DFT results

clean ruthenium (0001) surface, bis(ethylcyclopentadienyl)ruthenium adsorbed on a full inhibitor layer of pyridine (bound by pyridine → pyridine*; 2.5 per nm²), in-plane cell area 1.57 nm² | r2SCAN+rVV10 | min. d(H···H) between adsorbate and inhibitor 2.03 angstrom | h(Ru) of the precursor above the uppermost heavy atom of the unperturbed layer 3.8 angstrom | net Bader charge on the adsorbed molecule 0.00 e
clean tungsten (110) surface, tetrakis(ethylmethylamido)hafnium adsorbed on a full inhibitor layer of pyridine (bound by pyridine → C5H4N* + ½ H2; 4.7 per nm²), less one molecule per cell,, in-plane cell area 1.48 nm² | r2SCAN+rVV10 | min. d(H···H) between adsorbate and inhibitor 2.23 angstrom | h(Hf) of the precursor above the uppermost heavy atom of the unperturbed layer 3.3 angstrom | net Bader charge on the adsorbed molecule -0.01 e
clean copper (111) surface, tricarbonyl(2,3-dimethylbutadiene)ruthenium adsorbed on a full inhibitor layer of acetic acid (bound by AcOH → C2H3O2* + ½ H2; 6.7 per nm²), less one molecule per cell,, in-plane cell area 1.48 nm² | r2SCAN+rVV10 (remark: the inhibitors move aside, over an unknown barrier) | min. d(H···H) between adsorbate and inhibitor 2.08 angstrom | h(Ru) of the precursor above the uppermost heavy atom of the unperturbed layer 2.8 angstrom | net Bader charge on the adsorbed molecule 0.00 e
amorphous SiO2 with 4.1 OH per nm², tricarbonyl(trimethylenemethane)ruthenium adsorbed on a full inhibitor layer of butyltrihydroxysilane (bound by Si(nBu)(OH)3 + H* → SiC4H11O2* + H2O; 2.8 per nm²), 1.45 nm² cell | r2SCAN+rVV10 (remark: one patch of a glass that a learned potential made; the slab has a lower form) | min. d(H···H) between adsorbate and inhibitor 2.21 angstrom | h(Ru) of the precursor above the uppermost heavy atom of the unperturbed layer 0.1 angstrom | net Bader charge on the adsorbed molecule 0.00 e